First-principles data

crystal; case; method; remark; thermodynamic energy threshold E_thr at 0 K [eV]
gas-phase dissociative electron attachment e⁻ + LaCp2H → LaCpH⁻ + Cp; -; B2GP-PLYP-D3(BJ)//ωB97X-D3(BJ); not checked against measurements; 3.97
gas-phase dissociative ionization e⁻ + SiF3(NHtBu) → SiF3⁺ + NHtBu + 2 e⁻; -; CCSD(T)//ωB97X-D3(BJ); not checked against measurements; 14.00
the gas-phase dissociative electron attachment e⁻ + CoCp(NCMe) → Co(NCMe)⁻ (as loosely held pieces) + Cp; NCMe: acetonitrile; B2GP-PLYP-D3(BJ)//ωB97X-D3(BJ); "not checked against measurements; a ground state's spin is unsure; spin-contaminated"; 2.60
gas-phase ion-pair formation e⁻ + Si(CH2tBu)F3 → SiF3⁻ + CH2tBu⁺ (rearranged) + e⁻; -; CCSD(T)//ωB97X-D3(BJ); not checked against measurements; 8.47
gas-phase dissociative ionization e⁻ + BCl2(iPr-amd) → BCl2⁺ + iPr-amd + 2 e⁻; iPr-amd: N,N'-diisopropylacetamidinato; PBE0-D3(BJ)//ωB97X-D3(BJ); not checked against measurements; 12.76
gas-phase dissociative ionization e⁻ + Al(EtCp)Me2 → AlMe2⁺ + EtCp + 2 e⁻; -; CCSD(T)//ωB97X-D3(BJ); not checked against measurements; 9.58
gas-phase dissociative electron attachment e⁻ + Hf(OMe)4(PMe3) → Hf(OMe)4⁻ + PMe3; -; B2GP-PLYP-D3(BJ)//ωB97X-D3(BJ); not checked against measurements; 1.42
gas-phase dissociative ionization e⁻ + Nb(vinyl)F4 → Nb(vinyl)F3⁺ (rearranged) + F + 2 e⁻; -; CCSD(T)//ωB97X-D3(BJ); not checked against measurements; 12.80